First-principles data

r2SCAN+rVV10 gives electron self-trapping in Mg2SnSiAs4 (space group I-4) (remark: no self-trapped carrier was found) an E_ST of 0.00 eV.
r2SCAN gives a self-trapped hole (STH) in PbFCl-type NdSF an E_ST of 0.08 eV, an E_t − E_v of 0.63 eV and a strain energy of the distorted lattice of 0.55 eV.
r2SCAN+rVV10 predicts that electron self-trapping in Nb2PS10 (space group P21212) has an E_ST of 0.27 eV, an E_c − E_t of 1.30 eV, a strain energy of the distorted lattice of 1.03 eV and a hopping energy barrier E_hop of 0.27 eV.
r2SCAN+rVV10 predicts that a self-trapped hole in SrCaSe2 (space group P4/nmm) (remark: no self-trapped carrier was found) has an E_ST of 0.00 eV.
r2SCAN gives a self-trapped hole (STH) in SrCa5O6 (space group C2/m) an E_ST of 0.29 eV.
r2SCAN gives a self-trapped hole (STH) in BaLa2O4 (space group Fd-3m) an E_ST of 0.47 eV, an E_t − E_v of 1.27 eV and a strain energy of the distorted lattice of 0.80 eV.
r2SCAN gives electron self-trapping in Ba2MgGa2P4 (space group C2/m) (remark: no self-trapped carrier was found) an E_ST of 0.00 eV.
r2SCAN+rVV10 predicts that a self-trapped hole (STH) in Sr3AlSb3 (space group Cmce) (remark: no self-trapped carrier was found) has an E_ST of 0.00 eV.
r2SCAN+rVV10 gives a self-trapped hole (STH) in NaBr·2H2O (space group P21/c) an E_ST of 1.37 eV, an E_t − E_v of 3.21 eV and a strain energy of the distorted lattice of 1.84 eV.
r2SCAN+rVV10 gives a self-trapped hole (STH) in SrLaAgSe2S (space group Cmcm) (remark: no self-trapped carrier was found) an E_ST of 0.00 eV.
r2SCAN gives a self-trapped hole (STH) in Cu2MgTiS4 (space group I-42m) (remark: no self-trapped carrier was found) an E_ST of 0.00 eV.
r2SCAN predicts that a self-trapped electron in Li2MgBr4 (space group Cmmm) has an E_ST of 0.03 eV, an E_c − E_t of 1.47 eV and a strain energy of the distorted lattice of 1.44 eV.
r2SCAN gives a self-trapped electron in Sr2CaWO6 (space group P21/c) an E_ST of 0.39 eV, an E_c − E_t of 1.32 eV, a strain energy of the distorted lattice of 0.93 eV and a hopping energy barrier E_hop of 0.20 eV.
r2SCAN+rVV10 predicts that a self-trapped hole (STH) in Cd5TeS4 (space group I-4m2) (remark: no self-trapped carrier was found) has an E_ST of 0.00 eV.
r2SCAN gives electron self-trapping in alpha-NbO2 (remark: The perfect crystal gains by a distortion that a defect or a carrier set off in another calculation, so it is probably unstable at 0 K, and these numbers are for the undistorted form) an E_ST of 0.05 eV, an E_c − E_t of 0.42 eV and a strain energy of the distorted lattice of 0.37 eV.
r2SCAN predicts that electron self-trapping in Ca2BiGaO6 (space group P21/c) (remark: no self-trapped carrier was found) has an E_ST of 0.00 eV.
r2SCAN+rVV10 predicts that electron self-trapping in MgCd2ZnTe4 (space group I-4) (remark: no self-trapped carrier was found) has an E_ST of 0.00 eV.
r2SCAN predicts that a self-trapped hole (STH) in ScTaO4 (space group Pnc2) has an E_ST of 0.71 eV, an E_t − E_v of 1.90 eV, a strain energy of the distorted lattice of 1.19 eV and a hopping energy barrier E_hop of 0.22 eV.
r2SCAN gives electron self-trapping in ZnAlAsS (space group R3m) (remark: no self-trapped carrier was found) an E_ST of 0.00 eV.
r2SCAN gives electron self-trapping in In2(CN2)3 (space group R-3c) (remark: no self-trapped carrier was found) an E_ST of 0.00 eV.
r2SCAN gives a self-trapped hole (STH) in HgZnS2 (space group P-4m2) (remark: no self-trapped carrier was found) an E_ST of 0.00 eV.
r2SCAN gives a self-trapped electron in Hf2ON2 (space group P1) (remark: no self-trapped carrier was found) an E_ST of 0.00 eV.
r2SCAN predicts that a self-trapped hole (STH) in Mg3WO6 (space group R-3) has an E_ST of 1.02 eV, an E_t − E_v of 2.61 eV, a strain energy of the distorted lattice of 1.59 eV and a hopping energy barrier E_hop of 0.22 eV.
r2SCAN predicts that electron self-trapping in Ba6SnNb4O18 (space group R-3m) has an E_ST of 0.57 eV, an E_c − E_t of 1.48 eV and a strain energy of the distorted lattice of 0.91 eV.
r2SCAN+rVV10 gives electron self-trapping in Sr5SeS4 (space group C2/m) (remark: no self-trapped carrier was found) an E_ST of 0.00 eV.
r2SCAN predicts that a self-trapped hole (STH) in orthorhombic Cu2ZnSiSe4 (remark: no self-trapped carrier was found) has an E_ST of 0.00 eV.
r2SCAN gives electron self-trapping in carlfriesite (CaTe3O8) an E_ST of 0.63 eV, an E_c − E_t of 1.80 eV, a strain energy of the distorted lattice of 1.17 eV and a hopping energy barrier E_hop of 0.38 eV.
r2SCAN+rVV10 gives electron self-trapping in In7AlAs8 (space group F-43m) (remark: no self-trapped carrier was found) an E_ST of 0.00 eV.
r2SCAN predicts that electron self-trapping in wurtzite BeO (space group P63mc) (remark: no self-trapped carrier was found) has an E_ST of 0.00 eV.
r2SCAN+rVV10 predicts that a self-trapped hole (STH) in KAgHfTe2Se (space group P21/m) (remark: no self-trapped carrier was found) has an E_ST of 0.00 eV.
r2SCAN+rVV10 predicts that a self-trapped hole (STH) in C6H6N4O3Pb (space group P-1) has an E_ST of 0.55 eV, an E_t − E_v of 1.35 eV, a strain energy of the distorted lattice of 0.80 eV and a hopping energy barrier E_hop of 0.21 eV.
r2SCAN predicts that electron self-trapping in bronze-phase TiO2 has an E_ST of 0.12 eV, an E_c − E_t of 0.62 eV and a strain energy of the distorted lattice of 0.50 eV.